When Pd$_{i}$ diffusion in 4H-SiC (neutral charge state) is calculated with RPA+ on HSE06's orbitals (remark: this method missed its lab check), the hopping barrier within the (0 0 1) plane is 0.88 eV.
When Ni migration by the interstitial mechanism in Si (Fd-3m) (diamond-cubic, charge 0) is calculated with hybrid DFT (HSE06), the migration barrier in all three dimensions is 0.14 eV.
When He$_{i}$ diffusion in bixbyite Y$_{2}$O$_{3}$ (neutral charge state) is calculated with hybrid DFT (HSE06), the migration barrier in all three dimensions is 0.82 eV.
We ran hybrid DFT (HSE06) on Ti migration by the vacancy mechanism in HfO2 (P21/c) (monoclinic, on Hf's site, paired with a vacancy of Hf, charge -4) and found that its [0 0 1] migration barrier is 2.40 eV and its max. E$_{TS}$ over solute jumps is 2.40 eV.